DFT results

| formula | space group | functional | ρλ along the worst axis [×10⁻¹⁶ Ω m²] |
|---|---|---|---|
| TiPd8Sb2 | Immm | r²SCAN | 44.6 |